Simulation summary

TASK gives AlAsGaSb(010) surface [Pmc2_1, No. 26] (21.6 Å film) a conduction band minimum below the vacuum level of 3.84 eV.
HISS gives the (11-20) surface plane of ZnTe (zinc telluride) [P6_422, No. 181] (9.2 Å film) a computed Eg^dir of 1.601 eV. Measurements on bulk ZnTe (F-43m) find a band gap of 2.26 eV (bulk).
r2SCAN+SOC gives the (001) surface of Ti3Rh2Pt2 [C2/m] (12.6 Å film) an electronic density of states near the Fermi level (within about 0.2 eV) of 0.720 states/eV per atom.
DFT-PBEsol predicts that a neutral vacancy on the titanium sublattice in Ti2RuB2 (titanium ruthenium boride) [P4/mbm, No. 127] (30-atom cell) has an electronic density of states near the Fermi level (within about 0.4 eV) of 0.342 states/eV per atom.
r2SCAN+SOC predicts that the (001) surface plane of Mg5Pt6Al intermetallic [Immm, No. 71] (6.2 Å film) has an electronic density of states near the Fermi level (within about 0.2 eV) of 0.409 states/eV per atom.
DFT (LDA) gives Al2Ga3P2Sb3(11-20) surface [R3m, No. 160] (4.1 Å film) a conduction band minimum below the vacuum level of 3.88 eV.
DFT-r2SCAN predicts that the (100) surface plane of MgScGa intermetallic [Pnma, No. 62] (13.0 Å film) has an electronic density of states near the Fermi level (within about 0.2 eV) of 0.476 states/eV per atom.
DFT-r2SCAN predicts that CGeNbZr [P-3m1, No. 164] has a lattice parameter a of 3.298 angstrom and a length of lattice vector c of 13.10 angstrom.
rev-vdW-DF2 predicts that Zr2Pt2TeS2Se5 [Pm] has an electronic density of states near the Fermi level (within about 0.4 eV) of 0.188 states/eV per atom and an excess enthalpy over a mechanical mixture of Pm Zr2Pt2S3Se5 and Pm Zr2Pt2Te3Se5 of 60.88 meV/atom.
DFT-r2SCAN predicts that antimony at the germanium position (site 1 of 3) in a sheet of Ge4SSe3 (1 in 16) (remark: doubtful: the k-mesh, or the interpolation on it, may be too coarse) has a M_tot per cell of 1 μ_B and a largest on-site spin moment of 0.226 μ_B.
SevenNet-0 (machine-learned potential) gives Ba3Al2Ge2 (barium aluminum germanide) [Immm, No. 71] (remark: without LO-TO splitting) a highest optical phonon frequency at Γ of 290 cm-1.
DFT-PBEsol gives niobium at the vanadium position in O7Si2SrV [P2_1/m, No. 11] (1 in 4) (remark: doubtful: it relaxed to a cell whose proportions differ from the given one's by over 8%) a computed largest energy gap near the Fermi level of 2.390 eV and a computed electronic gap between occupied and empty levels of 0.237 eV.
r2SCAN-L gives a sheet of SbSe2 [R-3m] (2 layers) an electronic density of states near the Fermi level (within about 0.2 eV) of 0.678 states/eV per atom.
HISS predicts that Cs2BaSn2S4 (cesium barium tin sulfide) [C2/m, No. 12] has a computed bandgap energy of 1.51 eV.
SOGGA gives the (010) surface plane of ScBi3Se6 (scandium bismuth selenide) [P2_1/m, No. 11] (8.0 Å film) a conduction band minimum below the vacuum level of 4.35 eV.
HSEsol predicts that Pb2S3Se3Sn4(110) surface [P2/m, No. 10] (3.6 Å film) has a conduction band minimum below the vacuum level of 3.96 eV.
r2SCAN+SOC gives Sc3Ru3ZnGa8 intermetallic [Pm-3m, No. 221] (far pair) an electronic density of states near the Fermi level (within about 0.4 eV) of 0.382 states/eV per atom.
TM predicts that magnesium at the hafnium position in HfB2 (hafnium boride) [P-3m1, No. 164] (1 in 18) has an electronic density of states near the Fermi level (within about 0.4 eV) of 0.076 states/eV per atom.
SevenNet-0 (machine-learned potential) gives MnCo5 intermetallic [P4/mmm, No. 123] an enthalpy of formation of -0.01 eV atom⁻¹.
PBEsol+DMFT predicts that Ge substituting for Cr in NiCr2Te4 [I41/amd] (1 in 8) has a largest screened d-shell local moment in the paramagnetic phase of 3.169 μ_B and a largest unscreened (instantaneous) d-shell local moment of 3.420 μ_B.
HISS gives the (010) surface plane of Ba2ZnSn intermetallic [P2_1/m, No. 11] (14.4 Å film) a conduction band minimum below the vacuum level of 2.47 eV.
DFT (LDA) gives the (10-10) surface plane of CoPtCu4 intermetallic [P-3m1, No. 164] (4.5 Å film) a work function φ of 4.95 eV.
DFT-r2SCAN gives the (10-10) surface of Ba2Pt2Al [R-3m] (5.0 Å film) (remark: doubtful: the cells may differ in a second way, such as a distortion that only some of them made, so their differences needn't come from the stated change) a work function φ of 2.58 eV.
r2SCAN+rVV10 predicts that a neutral Al-on-Ta antisite in LiTaCoAl [F-43m] (32-atom cell) has a M_tot per cell of 2 μ_B and a largest on-site spin moment of 0.342 μ_B.